First-principles data

## monoclinic HfO2, Sc(Hf)-C(O) associate, charge +1, spin 1, on the O site with 3 Hf at a mean 2.08 Å, about C1 symmetry, nucleus: Sc with 6 O at 2.06 to 2.19 Å and 1 C at 2.31 Å, part of the defect, 2.31 Å from the atom with the most spin
PBEsol on HSE06 geometries results
remark: the ground state is unsure
net unpaired spin inside the atomic Voronoi polyhedron: 0.111 electrons

## β-SiC, Zn(Si), 3C polytype, charge 0, spin 1, about C3v symmetry, nucleus: Si with 4 C at 1.87 to 1.90 Å, 1.87 Å from the atom with the most spin, mean of 6 alike
r²SCAN on HSE06 geometries results
net unpaired spin inside the atomic Voronoi polyhedron: 0.007 electrons